First-principles data

We ran r²SCAN on half-Heusler LiCdSb and found that its bulk modulus is 42 GPa. When PbCd2TiO6 (space group R3) is calculated with r²SCAN, the bulk modulus is 145 GPa. We ran r²SCAN on Hf3ZrO8 (space group P-42m) and found that its bulk modulus is 197 GPa. When RaBa2SrCe3ThAs8 (space group C2/m) is calculated with r2SCAN+rVV10, the bulk modulus is 59 GPa. We ran r2SCAN+rVV10 on Al5Se8 (space group R-3m) and found that its bulk modulus is 71 GPa. When IrOs2Te6 (space group Pbca) is calculated with r²SCAN, the bulk modulus is 132 GPa. When Mg2Sn(CN2)N2 (space group P-3m1) is calculated with r²SCAN, the bulk modulus is 148 GPa. When rutile ZnF2 is calculated with r²SCAN, the bulk modulus is 117 GPa. In experiments on it, the bulk modulus is 105.15 GPa (rutile, 296 K, adiabatic, Hill average from single-crystal elastic constants, ultrasonic pulse). When MAB phase Mo2AlB2 is calculated with r2SCAN+rVV10, the bulk modulus is 255 GPa. When Mg4Cu20CdZn15 (space group R-3m) is calculated with r²SCAN, the bulk modulus is 118 GPa. When ZrTiN (space group Pmmn) is calculated with r²SCAN, the bulk modulus is 162 GPa. When ScRhO3 (space group R3c) is calculated with r2SCAN+rVV10, the bulk modulus is 221 GPa. We ran r²SCAN on Hf3Mo (space group R-3m) and found that its bulk modulus is 132 GPa. We ran r2SCAN+U on K2Ba2FeNb3O12 (space group R3m) and found that its bulk modulus is 146 GPa. We ran r²SCAN on MgTiWO6 (space group R3) and found that its bulk modulus is 127 GPa. We ran r²SCAN on Ta3Mo4Re2Fe (space group P4/mmm) and found that its bulk modulus is 259 GPa. We ran r²SCAN on LaBiO2Te (space group Cmcm) and found that its bulk modulus is 74 GPa. When Cs2CuVTe4 (space group Pca2_1) is calculated with r²SCAN, the bulk modulus is 14 GPa. When FeSbO2F2 (space group C2/c) is calculated with r2SCAN+U, the bulk modulus is 70 GPa. When Al5(SH)S7 (space group P1) is calculated with r²SCAN, the bulk modulus is 39 GPa. When K3Cu5Se5 (space group C222_1) is calculated with r2SCAN+rVV10, the bulk modulus is 33 GPa. We ran r²SCAN on NaPtRhO4 (space group Imma) and found that its bulk modulus is 142 GPa. When Ga4Sb3As (space group I-42m) is calculated with r2SCAN+rVV10, the bulk modulus is 60 GPa. When half-Heusler TiFeSb is calculated with r²SCAN, the bulk modulus is 102 GPa.